Computed values

Q: What does HSE06@PBE give for Ag2 Ca1 O2 in C2/c, No. 15?
A: The calculated band gap is 2.4 eV.

Q: What does PET-MAD-S 1.6 (machine-learned potential) give for ordered InTe$_{0.5}$S$_{0.5}$ in Fmmm, No. 69 (+1.6% uniaxial strain along [001])?
A: The E$_{strain}$ is 0.650 meV atom⁻¹ and the uniaxial stress (+ tensile, − compressive) is 0.425 GPa.

Task: estimate the WC result for ordered Hf$_{0.5}$Zr$_{0.5}$O$_2$ in P-4m2, No. 115 (-3% biaxial strain in the (100) plane).
Answer: volume 11 Å3/atom

Task: estimate the PET-OMat-S (machine-learned potential) result for Pd2 Pt3 Ru1 Si3 in Amm2, No. 38.
Answer: formation enthalpy -0.6 eV per atom

Task: estimate the PET-OMat-S (machine-learned potential) result for Al2NP in P3m1 (-1% biaxial strain in the (0001) plane).
Answer: volume 15 Å3/atom

Q: What does PBEsol give for a 2D sheet of Hf3 Se8 Ta1?
A: The electron work function is 5.0 eV.

Q: What does LAK give for ordered PbS$_{0.5}$Se$_{0.5}$ in P4/mmm, No. 123 (+2% uniaxial strain along [001])?
A: The E$_{strain}$ is 3.624 meV atom⁻¹ and the uniaxial stress (+ tensile, − compressive) is 1.914 GPa.

Task: estimate the r2SCAN result for In1 Nb1 O6 Sn2 in P4/mmm, No. 123 (on the lattice of InPb2NbO6).
Answer: hole eff. mass (directional harmonic avg.) 0.678 m₀

Q: What does PBE give for Al1 As2 Ga3 P2 in P3m1, No. 156?
A: The volume is 22 Å3/atom.

Task: estimate the r2SCAN result for Al9 Cu2 Ni2 Ti2 in P3m1, No. 156 (+3.38% shear strain between [0001] and [11-20]).
Answer: density of electronic states g(E) within roughly 0.4 eV on either side of the Fermi level 0.447 states/eV per atom, E$_{strain}$ 3.741 meV atom⁻¹ and shear component of the stress tensor 2.295 GPa

Q: What does PBEsol give for ScInAl2O6 in R3 (+2% biaxial strain in the (11-20) plane)?
A: The softest optical mode frequency at q = 0 (negative if unstable) is 167.6 cm^-1.

Q: What does PBEsol give for Ti1 W2 in I4/mmm, No. 139?
A: The volume is 16 Å3/atom.

Q: What does HSE06 give for a 2D sheet of Cd2 Cl3 I5 Mg2 (+4% biaxial strain in its plane)?
A: The calculated band gap is 3.4 eV.

Task: estimate the MACE-MPA-0 (machine-learned potential) result for La1 S1 Se1 Tl1 in R3m, No. 160.
Answer: modulus of rigidity (Hill average) 18.32 GPa, E$_{VRH}$ 46.99 GPa, elastic modulus C$_{11}$ 67.91 GPa, elastic modulus C$_{12}$ 21.98 GPa, elastic modulus C$_{13}$ 22.81 GPa and elastic modulus C$_{33}$ 54.90 GPa

Task: estimate the PBE result for Ga2 N1 P1 in P-4m2, No. 115 (at 4 GPa).
Answer: calculated band gap 0.0 eV

Task: estimate the PET-OMat-S (machine-learned potential) result for Mn1 Ni1 P1 in P-62m, No. 189 (+1.6% biaxial strain in the (10-10) plane).
Answer: volume 12 Å3/atom

Task: estimate the RPBE result for a 2D sheet of GST-124 (GeSb$_2$Te$_4$).
Answer: calculated band gap 0.8 eV

Q: What does HSE06@PBE give for Li1 Na1 Nb1 O6 Ta1 in C2, No. 5 (+1% biaxial strain in the (100) plane)?
A: The calculated minimum vertical band gap is 5.934 eV.

Q: What does PBE+D3(BJ) give for CdI2-type nickel(IV) oxide (+0.5% biaxial strain in the (0001) plane)?
A: The calculated minimum vertical band gap is 0.996 eV.

Q: What does PBE+D3(BJ) give for Bi1 O2 Te1 Y1 in I4mm, No. 107 (+0.8% uniaxial strain along [100])?
A: The E$_{strain}$ is 0.486 meV atom⁻¹ and the uniaxial stress (+ tensile, − compressive) is 1.101 GPa.

Q: What does PBE give for Fe3 Ga1 in Fm-3m, No. 225 (on the lattice of Fe3Si)?
A: The net magnetization is 1.4 μ_B/atom.

Task: estimate the PBE result for Cl1 Cs1 I2 Pb1 in Pmmm, No. 47 (at 1 GPa).
Answer: length of lattice vector a 4.560 Å, lattice parameter b 5.590 Å, c-axis length 8.431 Å, D$_{calc}$ 4.863 g/cm³, mean distance to the closest neighbouring atom 3.233 Å and d$_{min}$(Pb–first shell) 2.795 Å

Task: estimate the PBEsol result for cubic vanadium monocarbide (at 3 GPa).
Answer: density of electronic states g(E) within roughly 0.2 eV on either side of the Fermi level 0.543 states/eV per atom and average band velocity magnitude at E$_F$ 4.808 10⁵ m/s

Q: What does HSE06 give for Cd3 Hg1 S3 Se1 in P3m1, No. 156?
A: The calculated minimum vertical band gap is 0.697 eV.